Calculated properties

formula & symmetry & functional & remark & hole effective mass (harmonic mean over directions) [m_0] \\
\hline
Cs2SiCl5Br & I4mm & r²SCAN & doubtful & 1.669 \\